{"compound": "reaction Ru(Me-amd)2(CO)2(g) + 5 CH3CH2OH(g) → Ru(s) + 5 CH3CHO(g) + 2 CH2CO(g) + 2 N2(g) + 6 CH4(g)", "system": "Me-amd: N,N'-dimethylacetamidinate", "method": "rev-vdW-DF2", "remark": "this method missed its lab check, putting depositions too far uphill", "reaction energy without zero-point or thermal corrections [eV]": 2.36, "Gibbs free energy of reaction at 200 °C and 1 bar partial pressure of each gas [eV]": -5.02, "Gibbs free energy of reaction at 300 °C and 1 bar partial pressure of each gas [eV]": -6.32, "Gibbs free energy of reaction at 400 °C and 1 bar partial pressure of each gas [eV]": -7.60}
{"compound": "pristine NiSi(010) in the Pnma setting with b as the smallest lattice parameter", "system": "surface Si atom (bonded to 4 Ni and Si, and to C of the adsorbate; 0.1 Å above the adsorbate-free surface's top heavy atom; one of 2 alike) beside intact adsorbed pyridine, coverage 0.89 × 10¹⁴ cm⁻²", "method": "r2SCAN on r2SCAN+rVV10 geometries", "remark": "the thin slab distorts; the surface is metastable, as it has a lower form", "net Bader charge of the silicon atom in the ground state [e]": 0.72, "Bader charge on Si in the core-hole state, including the charge of the hole [e]": -0.20, "full span of initial-state Si 2p3/2 XPS shifts within the set of like atoms (highest − lowest) [eV]": 0.30}
{"compound": "zinc-blende AlAs", "space_group": "F-43m", "system": "substitutional H on the As site", "method": "DD-RSH-CAM", "most positive stable charge [e]": 2}
{"compound": "dissociation step *Mo(CH3)Cl3 → *MoCl3 + *CH3 on the (110) facet of Mo", "method": "r2SCAN+rVV10//rev-vdW-DF2", "remark": "this method puts whole depositions too far uphill; a bond is so stretched that an adsorbate may be little more than its pieces", "ΔE of reaction with adsorbates at infinite separation [eV]": 0.16}
{"compound": "low-density amorphous InGaZnO4 (5.24 g/cm³) with an O vacancy", "system": "N = 168 atoms, sample 6, E_F − E_CBM = 0, with respect to ½O2", "method": "DFT (r2SCAN)", "remark": "a learned potential made the glass; not checked against measurements; corrected for the glass's own relaxation", "E_f at the most stable site (q = +2) [eV]": 2.65}
{"compound": "Mo(110) (clean) vs. a-HfO2 (6.7 OH nm⁻²)", "system": "initial uptake of tetrakis(dimethylamido)hafnium after the inhibitor acetylacetone (enol) (100 Pa; a layer with a one-molecule gap in each cell wherever it stays), precursor pressure of 10 Pa", "method": "transition-state theory on rev-vdW-DF2//r2SCAN+rVV10 (no better than guessing on published processes)", "remark": "this method missed its lab check on sticking probabilities; first steps on ideal surfaces, not a film's selectivity; one patch of a glass that a learned potential made; the limits are for a further step that takes 1 s or no time; this approach missed its lab check on selectivity; uptake on HfO2 is rough; uptake on Mo(110) is rough", "lower bound on log10 of the ratio of uptake rates, Mo(110) to HfO2, at 150 °C": -0.4, "lower bound on log10 of the ratio of uptake rates, Mo(110) to HfO2, at 250 °C": -0.3, "upper limit of log10 of the uptake rate on Mo(110) over that on HfO2 at 150 °C": 9.1, "upper limit of log10 of the uptake rate on Mo(110) over that on HfO2 at 250 °C": 7.4}
{"compound": "a 4-atom Ni cluster on α-cristobalite SiO2(101) with 4.9 F per nm²", "system": "lowest form found, unreacted with the surface", "method": "DFT (PBEsol)", "remark": "the same calculation in r2SCAN+rVV10 missed its lab check; an atom lies within the surface; includes the cost of raising sunken adatoms to the surface; rests on an intact structure that is metastable against reacting with the surface", "ΔE for detaching one adatom to infinite separation on the surface [eV]": 2.14}
{"compound": "tetragonal (P42/nmc) ZrO2 with Y on 9.38% of the cation sites and V on 9.38% of the cation sites", "system": "stress-free, one quasi-random Zr26Y3V3O64 cell", "method": "DFT (LDA)", "remark": "not checked against measurements", "calculated bandgap (counting any defect levels) [eV]": 2.2}
{"compound": "gas-phase reaction GaMe3(CO) → GaMe3 + CO", "method": "CCSD(T)//PBE0-D3(BJ)", "ΔH_diss(298 K) of the bond [kJ/mol]": 15.7}
{"compound": "non-crystalline Ga-Zn oxide of metal composition Ga:Zn = 1:1", "system": "O atom (bonded to 2 Ga and 2 Zn; 3.01 Å from the defect) at an O vacancy holding one H (charge +1; as H on metal; the missing O was bonded to 2 Ga and 2 Zn; nearest metals Zn at 1.8 Å, Zn at 2.0 Å, Ga at 2.5 Å, Zn at 3.0 Å and Ga at 3.0 Å)", "method": "DFT (r2SCAN)", "remark": "such values missed their lab check; a learned potential made the glass", "C_Q(¹⁷O) [MHz]": 2.83, "quadrupolar asymmetry parameter η_Q": 0.31}
{"compound": "gas-phase dissociation EtCHO → C2H5 + HCO", "system": "parent molecule: propanal", "method": "ωB97M-V//ωB97X-D3(BJ)", "remark": "not checked against measurements", "bond dissociation energy D_0 [eV]": 3.54}
{"compound": "monoclinic HfO2", "space_group": "P21/c", "system": "substitutional Y on the Hf site, M_tot = 2 μ_B at q = +1, M_tot = 1 μ_B at q = 0", "method": "DD-r2SCAN", "remark": "the same atoms are lower as another defect; the carrier changes its orbital on the way; the host also self-traps holes; from an extrapolated curve; such barriers missed their lab check, and real ones can be far lower", "classical thermal barrier for hole capture from the 1D configuration-coordinate model, starting charge state 0 [eV]": 0.05, "E_b (Marcus), hole capture, q = 0 [eV]": 0.05}
{"compound": "CH2CHO(g) dissociating to HCO(g) and CH2(g)", "system": "parent molecule: vinoxy radical", "method": "B2GP-PLYP-D3(BJ)//ωB97X-D3(BJ)", "remark": "not checked against measurements", "bond dissociation energy D_0 [eV]": 4.13}
{"compound": "Cl⁻ + MoFCl2⁺ ion-pair channel of gas-phase MoFCl3 under electron impact", "method": "B2GP-PLYP-D3(BJ)//ωB97X-D3(BJ)", "remark": "not checked against measurements", "E_th (thermochemical, 0 K) [eV]": 8.93}
{"compound": "4H-SiC", "space_group": "P63mc", "system": "substitutional Ge on the C site, polytype 4H, C h-site, defect charge +2, spin 2S = 2, no carrier-phonon scattering, N_def = 1×10²⁰ cm⁻³, orientational average", "method": "HSE06 (partly with r2SCAN force constants) + T-matrix and Boltzmann transport", "remark": "the same calculation in r2SCAN missed its lab check on dopants that give free carriers; the defect's scattering is probably a little low; leaves out scattering by the defect's spin or reorientation; rough, as its electronic state depends on the k-points; the force constants are rough", "lattice thermal conductivity at room temperature with defect scattering from force-constant changes only [W m-1 K-1]": 87.4}
{"compound": "a free-standing (001) film of 6 cation layers cut from non-polar orthorhombic (Pbcn) Hf0.5Zr0.5O2", "system": "indexed on a 5.0 × 5.7 × 5.2 Å cell, Hf and Zr in alternate planes, with 1 H2O taken up on each face per 28 Å² cell", "method": "LDA on r2SCAN+rVV10 geometries", "remark": "not checked against measurements", "formation energy relative to monoclinic P21/c bulk and gas-phase H2O at 0 K [meV per cation]": 374.7, "E_rel of the parent crystal (reference: bulk monoclinic P21/c) [meV per cation]": 194.3}
{"compound": "2×1 dimer-reconstructed (100) face of Si0.5Ge0.5, with one H bonded to each dimer atom, once it has adsorbed 19.6 × 10¹⁴ O cm⁻²", "system": "removal of one surface atom as GeH(g), 1.23 nm² surface cell", "method": "r2SCAN+rVV10", "remark": "not checked against measurements; a rebuilt layer, which a real surface needn't reach; an upper bound; one random arrangement of the alloy", "E_removal (easiest site found, any ligands from the surface) [eV]": 2.48}
{"compound": "gas-phase dissociative electron attachment e⁻ + GaF3(NCMe) → GaF2(NCMe) + F⁻", "system": "NCMe: acetonitrile", "method": "r2SCAN-D4//ωB97X-D3(BJ)", "remark": "not checked against measurements", "E_th (thermochemical, 0 K) [eV]": 2.26}
{"compound": "HfO2:(Lu,Ta) in the polar Pca2₁ phase, on 6.25% and 6.25% of cation sites respectively", "system": "zero stress, one Hf28Lu2Ta2O64 SQS supercell, coherent switching path through the t-phase", "method": "HSE06 on r2SCAN+rVV10 geometries", "remark": "not checked against measurements", "transition-state energy for polarization switching, relative to the initial polar state [meV per formula unit]": 74.0}
{"compound": "rock-salt MgO", "system": "substitutional Zn on the Mg site, defect conc. 1E20/cm³, charge 0", "method": "PBEsol (partly with r2SCAN force constants) + T-matrix and Boltzmann transport", "remark": "the same calculation in r2SCAN missed its lab check", "average defect scattering rate of 2 THz phonons from the force-constant difference alone [ns⁻¹]": 0.023, "average defect scattering rate of 3 THz phonons from the force-constant difference alone [ns⁻¹]": 0.11, "average defect scattering rate of 4 THz phonons from the force-constant difference alone [ns⁻¹]": 0.36, "average defect scattering rate of 6 THz phonons from the force-constant difference alone [ns⁻¹]": 2.5, "average defect scattering rate of 8 THz phonons from the force-constant difference alone [ns⁻¹]": 32, "average defect scattering rate of 12 THz phonons from the force-constant difference alone [ns⁻¹]": 16}
{"compound": "Ge", "space_group": "Fd-3m", "system": "Ge-site Bi at the (111) ISF, defect charge 0, associated carrier present (high-doping regime), vs. its site in the bulk", "method": "PBEsol on rescaled r2SCAN geometries (VASP)", "remark": "not checked against measurements", "site energy at 0.4 Å from the fault center (hexagonal stacking) [eV]": -0.077, "site energy at 2.9 Å from the fault center (hexagonal stacking) [eV]": -0.053}
{"compound": "HfN", "space_group": "Fm-3m", "system": "vacancy-mediated migration of Si, substitutional on the Hf site, paired with V_Hf", "method": "PBEsol on r2SCAN geometries", "remark": "the same calculation in r2SCAN missed its lab check", "Q at fixed vacancy concentration [eV]": 4.14}
{"compound": "Cl-loss channel forming TiCl2I⁻ in DEA to gaseous TiCl3I", "method": "PBE0-D3(BJ)//ωB97X-D3(BJ)", "remark": "not checked against measurements", "E_th (thermochemical, 0 K) [eV]": 1.55}
{"compound": "Ca-Ti co-doped wurtzite GaN with 16.7% Ca and 16.7% Ti on the cation sites", "system": "(0001) film, -2% biaxial strain, one Ga32Ca8Ti8N48 SQS, single-domain", "method": "DFT (LDA)", "remark": "the same calculation in r2SCAN+rVV10 missed its lab check", "effective piezoelectric coefficient d33,f of a clamped film along the film normal [pm/V]": 3.00}